[PBEsol on HSE06 geometries] hexagonal GaN, nearest-neighbor F_i–Ge_Ga pair, charge +1, spin 1/2, about C1 symmetry, nucleus: Ga with 4 N at 1.94 to 2.00 Å, 1.94 Å from the atom with the most spin (remark: this charge is never the stable one): ⁶⁹Ga nuclear quadrupole coupling eQV_zz/h = -17.1 MHz, ∫(ρ↑ − ρ↓) dV over the atom's Voronoi cell = -0.004 electrons
[PBEsol on HSE06 geometries] β-Ga2O3 in C2/m, Al on Ga's site next to Zn on Ga's site, charge 0, spin 1/2, on the Ga site with 4 O at a mean 1.84 Å and the Ga site with 6 O at a mean 2.00 Å, about C1 symmetry, nucleus: Ga with 4 O at 1.81 to 1.91 Å, 1.91 Å from the atom with the most spin: ⁶⁹Ga nuclear quadrupole coupling eQV_zz/h = 22.3 MHz, ∫(ρ↑ − ρ↓) dV over the atom's Voronoi cell = -0.004 electrons